First-principles data

At the r²SCAN level, VWB3 (Cmcm) shows a reflectance (450 nm) of 48 %, a reflectance (550 nm) of 58 %, a reflectance (633 nm) of 63 % and a reflectance (650 nm) of 63 %.
According to r²SCAN, BaCu2Si2 (Cmcm) has a reflectance (450 nm) of 44 %, a reflectance (550 nm) of 47 %, a reflectance (633 nm) of 53 % and a reflectance (650 nm) of 54 %.
According to r²SCAN, CeNi2Sn2 (I4/mmm) has a reflectance (450 nm) of 39 %, a reflectance (550 nm) of 35 %, a reflectance (633 nm) of 41 % and a reflectance (650 nm) of 43 %.
At the r²SCAN level, SrZrPt2 (P4/mmm) shows a reflectance (450 nm) of 45 %, a reflectance (550 nm) of 49 %, a reflectance (633 nm) of 51 % and a reflectance (650 nm) of 51 %.
At the r²SCAN level, W8Ru (I4/mmm) shows a reflectance (450 nm) of 56 %, a reflectance (550 nm) of 53 %, a reflectance (633 nm) of 54 % and a reflectance (650 nm) of 55 %.
At the r²SCAN level, Pd3Ag (Imm2) shows a reflectance (450 nm) of 57 %, a reflectance (550 nm) of 60 %, a reflectance (633 nm) of 63 % and a reflectance (650 nm) of 64 %.
At the r²SCAN level, TiPdZn (P-3m1) shows a reflectance (450 nm) of 44 %, a reflectance (550 nm) of 56 %, a reflectance (633 nm) of 58 % and a reflectance (650 nm) of 58 %.
At the r²SCAN level, HfIr2Zn (Fm-3m) shows a reflectance (450 nm) of 36 %, a reflectance (550 nm) of 57 %, a reflectance (633 nm) of 64 % and a reflectance (650 nm) of 64 %.
According to r²SCAN, Heusler Pd2MnAl (Fm-3m) has a reflectance (450 nm) of 40 %, a reflectance (550 nm) of 47 %, a reflectance (633 nm) of 58 % and a reflectance (650 nm) of 62 %.
At the r²SCAN level, LaPt3Sb (I4mm) shows a reflectance (450 nm) of 46 %, a reflectance (550 nm) of 50 %, a reflectance (633 nm) of 42 % and a reflectance (650 nm) of 40 %.
At the r²SCAN level, Sc4Ni3Ru (P4/mmm) shows a reflectance (450 nm) of 38 %, a reflectance (550 nm) of 35 %, a reflectance (633 nm) of 44 % and a reflectance (650 nm) of 46 %.
According to r²SCAN, Sm3Cu4Ge4 (Immm) has a reflectance (450 nm) of 48 %, a reflectance (550 nm) of 45 %, a reflectance (633 nm) of 47 % and a reflectance (650 nm) of 48 %.
According to r²SCAN, HfRh2Au (P4/mmm) has a reflectance (450 nm) of 60 %, a reflectance (550 nm) of 56 %, a reflectance (633 nm) of 52 % and a reflectance (650 nm) of 51 %.
At the r²SCAN level, LaZn2AsN (Cmcm) shows a reflectance (450 nm) of 38 %, a reflectance (550 nm) of 37 %, a reflectance (633 nm) of 43 % and a reflectance (650 nm) of 44 %.
At the r²SCAN level, Zr2Ir2Sn (P4/mbm) shows a reflectance (450 nm) of 49 %, a reflectance (550 nm) of 52 %, a reflectance (633 nm) of 52 % and a reflectance (650 nm) of 52 %.
At the r²SCAN level, MgPd6Au5 (Cmmm) shows a reflectance (450 nm) of 53 %, a reflectance (550 nm) of 60 %, a reflectance (633 nm) of 64 % and a reflectance (650 nm) of 65 %.
According to r²SCAN, Hf3Ti2Sn3 (P63/mcm) has a reflectance (450 nm) of 44 %, a reflectance (550 nm) of 57 %, a reflectance (633 nm) of 54 % and a reflectance (650 nm) of 53 %.
According to r²SCAN, beta-LaNiSb3 has a reflectance (450 nm) of 47 %, a reflectance (550 nm) of 51 %, a reflectance (633 nm) of 53 % and a reflectance (650 nm) of 54 %.
According to r²SCAN, Sr3Zn3In (Cmcm) has a reflectance (450 nm) of 56 %, a reflectance (550 nm) of 61 %, a reflectance (633 nm) of 66 % and a reflectance (650 nm) of 66 %.
At the r²SCAN level, Nb2Ni3Rh3 (Pmmm) shows a reflectance (450 nm) of 65 %, a reflectance (550 nm) of 65 %, a reflectance (633 nm) of 65 % and a reflectance (650 nm) of 65 %.
According to r²SCAN, SrAu6Ge4 (I-42m) has a reflectance (450 nm) of 62 %, a reflectance (550 nm) of 63 %, a reflectance (633 nm) of 64 % and a reflectance (650 nm) of 64 %.
According to r²SCAN, LaNi2GaSn (P4/nmm) has a reflectance (450 nm) of 43 %, a reflectance (550 nm) of 43 %, a reflectance (633 nm) of 54 % and a reflectance (650 nm) of 55 %.
According to r²SCAN, La2Rh5Sb2 (P4/mmm) has a reflectance (450 nm) of 49 %, a reflectance (550 nm) of 52 %, a reflectance (633 nm) of 56 % and a reflectance (650 nm) of 56 %.
At the r²SCAN level, PdCu5Au6 (Cmmm) shows a reflectance (450 nm) of 51 %, a reflectance (550 nm) of 61 %, a reflectance (633 nm) of 66 % and a reflectance (650 nm) of 68 %.
At the r²SCAN level, Zr3Pd12Al (P4/mmm) shows a reflectance (450 nm) of 65 %, a reflectance (550 nm) of 64 %, a reflectance (633 nm) of 61 % and a reflectance (650 nm) of 60 %.
At the r²SCAN level, Ni3Zn2Ga (P-3m1) shows a reflectance (450 nm) of 38 %, a reflectance (550 nm) of 52 %, a reflectance (633 nm) of 56 % and a reflectance (650 nm) of 57 %.
At the r²SCAN level, Sc2MgRh5Si2 (P4/mbm) shows a reflectance (450 nm) of 41 %, a reflectance (550 nm) of 52 %, a reflectance (633 nm) of 59 % and a reflectance (650 nm) of 60 %.
At the r²SCAN level, ZrCu2Zn (P63/mmc) shows a reflectance (450 nm) of 47 %, a reflectance (550 nm) of 49 %, a reflectance (633 nm) of 44 % and a reflectance (650 nm) of 43 %.
According to r²SCAN, TaNi2Cu (Pmmn) has a reflectance (450 nm) of 57 %, a reflectance (550 nm) of 54 %, a reflectance (633 nm) of 54 % and a reflectance (650 nm) of 54 %.
At the r²SCAN level, RhZn2Al (I4/mmm) shows a reflectance (450 nm) of 44 %, a reflectance (550 nm) of 43 %, a reflectance (633 nm) of 45 % and a reflectance (650 nm) of 46 %.
According to r²SCAN, Ca5Zn (P4/mmm) has a reflectance (450 nm) of 51 %, a reflectance (550 nm) of 75 %, a reflectance (633 nm) of 77 % and a reflectance (650 nm) of 77 %.
According to r²SCAN, Y3MgN (Cmmm) has a reflectance (450 nm) of 46 %, a reflectance (550 nm) of 48 %, a reflectance (633 nm) of 45 % and a reflectance (650 nm) of 43 %.